Computed values

HSE run on BaSe [P6_3/mmc] finished: E_f = -2.20 eV atom⁻¹ [lab value: BaSe (Fm-3m): formation enthalpy -89 kcal/mol (298.15 K)]
r²SCAN run on La2Pd5Si2 [P4/mmm] finished: volume per atom = 18.5 Å3/atom
the study of a defect in HSE06 (with r2SCAN's lattice and size correction) run on ZnIn2TiN4 [Pmn21], Mg on In's site finished: HSE06 donor charge transition level below the conduction band minimum = 2.27 eV, HSE06 defect acceptor level above the VBM = 0.44 eV, deepest defect transition level measured from the nearer of the VBM and CBM (HSE06) = 0.44 eV
r2SCAN+U run on (010)-oriented NbV7F16 surface [Immm] finished: γ_surf = 0.78 J m-2